{"formula": "cubic Cs2PtH6(331)", "sg": "Fm-3m, No. 225", "case": "terminated by 2 H over Cs", "xc": "r2SCAN", "energy of filled surface states above the top of the valence band [eV]": 0.28, "tensile surface stress τ averaged over in-plane directions [N/m]": 0.1}